Computed values

orthorhombic Mn₂BiO₅ (space group Pbam, No. 55) | vdW-DF-cx | calculated band gap: 0.78 eV [experiment: band gap = 1.2 eV (approximate value)]